Task: estimate the r²SCAN+U result for Co$_{2}$(SO$_{4}$)$_{3}$ (space group P$\bar{1}$, No. 2).
Answer: formation enthalpy -1.39 eV atom⁻¹

Q: What does r²SCAN+rVV10 give for La3As2S (space group Immm)?
A: The formation enthalpy is -2.08 eV atom⁻¹.